First-principles data

We ran HSE06+BSE on FNTh (space group R-3m) ((0001)-plane biaxial strain: +2.25%) (remark: doubtful) and found that its lowest direct exciton binding energy is 0.535 eV and its BSE refractive index at 589 nm is 2.343.
When ILi2LuO6 (space group R-3) (under 8 GPa pressure) is calculated with HSE06+BSE (remark: doubtful), the lowest direct exciton binding energy is 1.606 eV, the first bright exciton energy E_X is 4.571 eV and the BSE refractive index at 589 nm is 1.996.
When HKS (space group P21/m) (ε_biax = +2.4% in the (001) plane, all other strains zero) is calculated with HSE06+BSE, the lowest direct exciton binding energy is 0.816 eV, the first bright exciton energy E_X is 3.438 eV and the BSE refractive index at 589 nm is 1.944.
We ran HSE06+BSE on AlB2N3 (space group P63mc) ((0001)-plane biaxial strain: -1%) and found that its lowest direct exciton binding energy is 0.402 eV, its first bright exciton energy E_X is 6.028 eV and its BSE refractive index at 589 nm is 2.188.